First-principles data

Task: estimate the r2SCAN+rVV10 result for barium chromium phosphide (Ba3Cr4P4) in I4/mmm, #139.
Answer: modulus of rigidity 17 GPa and Young's modulus E 43 GPa

Q: What does r2SCAN give for a (110) slab of Sr-Rh-Ga compound Sr5Rh6Ga6 in Im-3m, #229?
A: The surface energy is 1.03 J/m^2.

Q: What does HSE06 give for Ge2SiO6 in Pnma, #62?
A: The calculated smallest direct gap is 5.43 eV.

Q: What does rev-vdW-DF2 give for Si15As16P2S15 in P1?
A: The volume per atom is 22.8 A^3/atom.

Q: What does r2SCAN give for ruthenium gallium aluminum germanide (Ru2GaAlGe) in I4_1/amd, #141?
A: The modulus of rigidity is 121 GPa and the Young's modulus E is 301 GPa.

Q: What does r2SCAN give for a neutral nitrogen vacancy in erbium hafnium nitride (ErHfN2) in P6_3/mmc, #194 (N-rich chemical potentials)?
A: The formation energy is 4.00 eV.

Task: estimate the r2SCAN result for magnesium zinc oxide (Mg14ZnO15) in I4/m, #87.
Answer: magnetic moment 0.00 μB/atom

Task: estimate the r2SCAN result for the Ta-Ir-Al compound Ta2IrAl3 in P4/mmm, #123.
Answer: magnetic moment 0.00 μB/atom

Task: estimate the r2SCAN+rVV10 result for NaMoAs in P63/m.
Answer: crystal density 4.62 g/cm^3, energy relative to the most stable decomposition products 54 meV/atom and cohesive energy (E_coh) 3.75 eV atom⁻¹

Task: estimate the r2SCAN+U result for Y11W12SbO48 in Cm, #8 (remark: the magnetic order is undecided).
Answer: max. atomic moment 0.44 Bohr magnetons, magnetisation μ_0M 0.15 T and energy change from FM to the most stable non-FM ordering 0.0 meV per magnetic atom

Q: What does r2SCAN+rVV10 give for alpha-AgSbS2 in C2/c, #15?
A: The crystal density is 5.25 g/cm^3, the energy relative to the most stable decomposition products is -4 meV/atom and the cohesive energy (E_coh) is 3.29 eV atom⁻¹.
In the lab, it shows a density of 5.29 g/cm³ (miargyrite, calculated from X-ray cell).

Task: estimate the r2SCAN+rVV10 result for a (111) slab of calcium tin sulfide (Ca2SnS4) in Pbam, #55.
Answer: surface energy 0.64 J/m^2

Q: What does r2SCAN+rVV10 give for CsRbWMo2Tc3Sb3Se3 in P2_1/m, #11?
A: The E_form is -0.49 eV atom⁻¹.

Q: What does r2SCAN+rVV10 give for BaAc2GeSe2 in Pmma, #51?
A: The modulus of rigidity is 31 GPa and the Young's modulus E is 77 GPa.

Task: estimate the r2SCAN result for LiCuSi2B12 in P-1, #2.
Answer: modulus of rigidity 134 GPa and Young's modulus E 322 GPa

Q: What does r2SCAN give for lithium rhenium oxide (LiReO4) in I4_1cd, #110?
A: The weighted surface energy γ̄ (Wulff shape) is 0.25 J/m^2, the fractional area of the dominant set of symmetry-equivalent faces on the Wulff polyhedron is 50 %, the flatness of the minimum-surface-energy crystal shape is 1 and the 5 nm particle formation energy is -1.967 eV atom⁻¹.